According to r2SCAN+rVV10//rev-vdW-DF2, adsorbed CH<sub>3</sub>CH<sub>2</sub>CH<sub>3</sub> on Si-terminated NbSi<sub>2</sub>(10-12) (remark: the same calculation in rev-vdW-DF2 missed its lab check) has an adsorption energy (negative if bound) of -0.31 eV and a formation energy (against CH4(g) and H2(g)) of 1.20 eV.

At the HSE06-D3//r2SCAN+rVV10 level, SiH<sub>2</sub>Cl<sub>2</sub>/hydroxylated m-ZrO<sub>2</sub>(-111), bridging OH density 4.5 nm⁻² (coverage 0.75 per nm², intact) (remark: not checked against measurements; at best metastable, as a reacted form is lower in r2SCAN+rVV10; a bond of the surface opens) shows an adsorption energy (negative if bound) of -2.18 eV.